B2GP-PLYP-D3(BJ)//ωB97X-D3(BJ) gives dissociative electron attachment to gas-phase RuH(PF3)4 producing RuH(PF3)3⁻ and PF3 (remark: not checked against measurements) a thermochemical reaction threshold ΔE(0 K) of -1.18 eV. r2SCAN-D4//ωB97X-D3(BJ) gives CF3⁻ formation from Mo(CF3)F5 by gas-phase DEA with loss of neutral MoF5 (remark: not checked against measurements) a thermochemical reaction threshold ΔE(0 K) of -0.33 eV.